- cleavage of the Bi(SH)2–SH bond in gas-phase Bi(SH)3: B2GP-PLYP-D3(BJ)//ωB97X-D3(BJ) (remark: not checked against measurements) BDE at 0 K 2.31 eV
- gas-phase dissociation ZnMe2(PH3) → ZnMe2 + PH3: CCSD(T)//ωB97X-D3(BJ) (remark: not checked against measurements) BDE at 0 K 0.06 eV
- cleavage of the Pt(O2CH)–O2CH bond in gas-phase Pt(O2CH)2: B2GP-PLYP-D3(BJ)//ωB97X-D3(BJ) (remark: not checked against measurements) BDE at 0 K 4.85 eV
- gas-phase WSCl2 fragmenting into WCl2 and atomic sulfur: CCSD(T)//ωB97X-D3(BJ) (remark: not checked against measurements; a ground state's spin is unsure) BDE at 0 K 5.56 eV